Calculated properties

crystal & space group & system & theory & remark & result \\
\hline
gas-phase dissociative electron attachment e⁻ + SiMe(NEt2) → SiMe⁻ + NEt2 & - & - & r2SCAN-D4//ωB97X-D3(BJ) & not checked against measurements & thermochemical threshold at 0 K 2.72 eV \\
bare TiN(100) & - & reaction C5H13O2Si* → C3H7* + C2H6O2Si* at a full inhibitor layer of trimethoxy(propyl)silane (bound by Si(nPr)(OMe)3 → SiC5H13O2* + CH3O*; 1.7 per nm²), 1.78 nm² cell & r2SCAN+rVV10 & this method missed its lab check on layers' densities and losses; an unconfirmed saddle; the saddle may be that of another motion & activation barrier 1.63 eV \\
β-Si3N4(0001) with 6.0 NH2 and 6.0 NH per nm² & - & band of the symmetric C-H stretch of CH3 bonded to C (mixed with the symmetric C-H stretch of CH2 bonded to two C; one mode per cell) at the reacting site after the step N-H* + Si(nPr)Cl3 → N-Si(nPr)Cl2* + HCl, 1.5 nm² cell & rev-vdW-DF2 & the product may have lower forms & mean length of the bonds involved in the stretch 1.103 angstrom \\
Si(001)–Si$_{4}$O$_{5}$N$_{2}$ interface & - & Si atom (bonded to 3 O at 1.61 to 1.64 Å and 1 Si at 2.40 Å; bonded to the added O; 0.3 Å into the Si from the interface) at interstitial O (charge 0; 0.9 Å into the Si from the interface) in a stack & r2SCAN ΔSCF on HSE06 geometries & atoms' shifts narrowly missed their lab check; one small model of the interface; the frozen core made Si's shifts 12% too large in test molecules & ΔE$_{B}$(Si 2p) referenced to the mean E$_{B}$ inside the Si without the defect 2.63 eV \\
thermal ALD of Ni2Si on Ni-terminated δ-Ni2Si(100) (axes b < a < c) from Ni(iPr-amd)2, then Si2H6 & - & doses: 10 Pa for 2 s then 100 Pa for 10 s, with 5 s purges, iPr-amd: N,N'-diisopropylacetamidinate & a mean-field microkinetic model on RPBE//rev-vdW-DF2 (worse than guessing on published processes) & this model missed its lab check; growth from the precursor alone may be false; the model has no sink for the precursor's carbon, so any that stays limits growth; saturation is unsure, as dense layers rebuild the surface; no growth of Ni2Si; that may be false, as this functional puts deposition too far uphill & net per-cycle Ni growth at 400 °C 0.00 atoms/nm²; net per-cycle Si growth at 400 °C 0.00 atoms/nm² \\
a-In-Zn-O (cation ratio In:Zn = 1:5) & - & O atom (bonded to 4 Zn; 2.74 Å from the defect) at an O vacancy (charge 0; the missing O was bonded to 1 In and 4 Zn; nearest metals Zn at 1.7 Å, Zn at 1.7 Å, In at 2.3 Å, Zn at 2.3 Å and Zn at 2.4 Å) & r2SCAN & not checked against measurements; a learned potential made the glass; it may ionize in a larger cell; with the core hole its sign may differ & initial-state O 1s binding energy relative to the average for oxygen in the defect-free film 0.45 eV; O 1s BE shift (initial state only, same atom, defective minus pristine) 0.20 eV \\
gaseous AlMeF2 & - & name: difluoro(methyl)aluminium & binary-encounter-Bethe (BEB) theory on Hartree-Fock orbitals with an ωB97M-V threshold & not checked against measurements & peak total electron-impact ionisation cross-section 6.87 Å²; electron impact energy at maximum σ$_{ion}$ 92 eV \\
TiAl3 & I4/mmm & Zr migration by the vacancy mechanism, on Al's site, paired with a vacancy of Al, rich limits set by the pure elements or spontaneous vacancies, ignoring other compounds & r2SCAN & this method missed its lab check; an upper bound; diffusion in real samples may be far faster & Ti-rich activation energy for diffusion via equilibrium vacancies 3.05 eV; Al-rich activation energy for diffusion via equilibrium vacancies 3.63 eV \\
V adatom on the Si-terminated C40 VSi$_{2}$(10$\bar{1}$1) surface & - & surface reconstructed within the as-cleaved cell, lowest-energy structure found & RPBE & the same calculation in r2SCAN missed its lab check on pure metals' adatoms; its lowest form is V on Si's site plus Si adatom; a lower path may exist; uses lower magnetic states in which it wasn't relaxed; this form of the face wouldn't be stable in equilibrium & height of the saddle point above the unreconstructed defect for motion across [010] 1.27 eV \\
5-layer stack of BN in Ab Bc Ca Ab Bc stacking & - & stacking notation starts at the bottom, capitals mark anions & r2SCAN+rVV10 & - & distance between neighboring atomic planes at the interface of layers 1 and 2 from the bottom 3.277 angstrom; distance between neighboring atomic planes at the interface of layers 2 and 3 from the bottom 3.264 angstrom; distance between neighboring atomic planes at the interface of layers 3 and 4 from the bottom 3.264 angstrom; distance between neighboring atomic planes at the interface of layers 4 and 5 from the bottom 3.277 angstrom \\
CHC adsorbate on Al-terminated γ-TiAl (110) & - & - & r2SCAN+rVV10//rev-vdW-DF2 & the same calculation in rev-vdW-DF2 missed its lab check; the slab's lower magnetic state isn't used & formation energy with CH$_{4}$(g) and H$_{2}$(g) as reference states 2.32 eV \\
aqueous cleavage of the Si-O bond of Si(OH)-O at a corner of the cube Si8O12, whose other corners bear H (a cluster model of SiO2) by HF2⁻ & - & 3 additional explicit water molecules, 1 M etchant, associative mechanism & ωB97M-V/SMD//B3LYP-D4 & this method missed its lab check & ΔG$_{RC}$ relative to isolated reactants (T = 25 °C) 16.7 kJ/mol; G$_{rel}$ of the intermediate (adduct, 25 °C, separated reactants as reference) 3.6 kJ/mol; free energy of the second transition state (Si–O bond breaking and hydrogen transfer) with respect to the isolated reactants at 25 °C 51.3 kJ/mol; ΔG$_{PC}$ relative to isolated reactants (T = 25 °C) 10.6 kJ/mol \\
elementary step AlHF$_{2}$* + * → AlHF* + F* on RuAl(100) with Al termination & - & - & RPBE//rev-vdW-DF2 & - & reaction barrier measured from the adsorbed reactant 0.87 eV; TS energy vs. gas-phase reactant -0.99 eV \\
an O vacancy with added H near the interface of amorphous Al2O3 on bixbyite In2O3(001) & - & 0.1 Å into the amorphous Al2O3 from interface 1 & HSE06 & one site in one model; the passivant doesn't stay bonded at the defect; this method missed its lab check & isotropic In-115 hyperfine coupling constant of the atom with the largest spin density, charge state +2 3861.3 MHz \\
TaCl$_{3}$ adsorbed on the Si-terminated TaSi$_{2}$(10$\bar{1}$2) surface & - & - & RPBE//rev-vdW-DF2 & the same calculation in rev-vdW-DF2 missed its lab check on binding energies; the surface itself rearranges; may be bound too weakly, as this method favours another spin & adsorption free energy in the harmonic approximation at 200 °C and 10 Pa -1.57 eV; adsorption free energy in the harmonic approximation at 300 °C and 10 Pa -1.29 eV; adsorption free energy in the harmonic approximation at 400 °C and 10 Pa -1.01 eV \\
hydroxylated m-ZrO$_{2}$($\bar{1}$11) slab carrying 4.5 bridging OH per nm² & - & reaction [C4H10O3P]H* + MoO2Cl2 → [C4H10O3P]MoO2Cl* + HCl at a full inhibitor layer of butylphosphonic acid (bound by BuPO3H2 + OH* → PC4H10O3* + H2O; 4.5 per nm²), 1.33 nm² slab cell, gas phase at 10 Pa & transition-state theory on rev-vdW-DF2//r2SCAN+rVV10 & not checked against measurements; a chelated product may be lower; an unconfirmed saddle; the reference layer relaxed to a lower form; with estimated vibrations & log k$_{b}$ (base 10, backward reaction, s⁻¹) at 400 °C 8.3 \\
the gas-phase dissociative electron attachment e⁻ + NiHI → NiI⁻ + H & - & - & B2GP-PLYP-D3(BJ)//ωB97X-D3(BJ) & not checked against measurements; a ground state's spin is unsure; an electronic state is unsure & thermochemical threshold at 0 K 1.11 eV \\
gas-phase reaction Zn(allyl)2 → Zn(allyl) + allyl & - & - & CCSD(T)//PBE0-D3(BJ) & not checked against measurements; the program warned about an electronic state & reaction enthalpy for bond cleavage at 298 K 248.9 kJ/mol \\
the gas-phase dissociative electron attachment e⁻ + AlMe2Cl → AlMe2 + Cl⁻ & - & - & CCSD(T)//ωB97X-D3(BJ) & not checked against measurements & thermochemical threshold at 0 K 1.76 eV \\
organosilicate glass (SiCOH) with CH2 as a quarter of its bridges (modelled as Si32C16O48H32) & - & reaction Si-O + HBr → Si-Br + H-O of one molecule with one Si-O bond, at one 1.6 Å bond picked as typical, with the attacked Si bonded to 4 O, and the leaving O to 2 Si at an angle of 158° to the bond & rev-vdW-DF2 on r2SCAN+rVV10 geometries & not checked against measurements; the glass is a bond-switching model & initial-state energy (molecule next to the bond) referenced to the free gas and the bare glass -0.36 eV \\
amorphous SiO$_{2}$ slab bearing 4.1 OH per square nanometer of surface & - & band of the Si-O stretch of OH bonded to Si (mixed with the motion of the slab's own bonds; bend of OH bonded to Si; one mode per cell) at the reacting site after the step O-H* + Si2Cl6 → O-Si(SiCl3)Cl2* + HCl (SiCl3 = trichlorosilyl), in-plane cell area of 1.5 nm² & rev-vdW-DF2 & one small patch, and a learned potential made the glass; the product may have lower forms & mean length of the bonds involved in the stretch 1.642 angstrom \\
diamond cubic Si & Fd-3m & B on Si's site next to interstitial C, charge 0, spin 1/2, about C2v symmetry, nucleus: C with 1 B at 1.47 Å and 2 Si at 1.87 Å, part of the defect and with the most spin & HSE06 & - & carbon-13 contact hyperfine coupling 58.6 MHz; b(¹³C) (where A∥ = a + 2b) 50.2 MHz; spin density integrated over the atom's Voronoi cell 0.560 electrons; s-orbital spin population in the atom's PAW sphere 0.018 electrons; p-projected spin magnetization within the atom's PAW sphere 0.282 electrons \\
gaseous NbBr4 & - & name: niobium tetrabromide & binary-encounter-Bethe (BEB) theory on Hartree-Fock orbitals with an ωB97M-V threshold & not checked against measurements; its ionization threshold is unsure; Hartree-Fock's electronic state may differ from DFT's & electron-impact ionization rate constant (Maxwellian EEDF, T$_{e}$ = 2 eV) 5.4e-16 m³/s; electron-impact ionization rate constant (Maxwellian EEDF, T$_{e}$ = 3 eV) 4.4e-15 m³/s; electron-impact ionization rate constant (Maxwellian EEDF, T$_{e}$ = 5 eV) 2.9e-14 m³/s; electron-impact ionization rate constant (Maxwellian EEDF, T$_{e}$ = 10 eV) 1.4e-13 m³/s \\
RhGa3 & P42/mnm & r2SCAN structure & r2SCAN + Boltzmann transport with a constant mean free path & not checked against measurements & transverse orbital magnetoresistance Δρ/ρ at Bλ = 100 T nm (averaged over three axes) 2.4 %; transverse orbital magnetoresistance Δρ/ρ at Bλ = 1000 T nm (averaged over three axes) 89 %; three-axis-averaged longitudinal orbital magnetoresistance at Bλ = 100 T·nm 0.84 %; three-axis-averaged longitudinal orbital magnetoresistance at Bλ = 1000 T·nm 18 % \\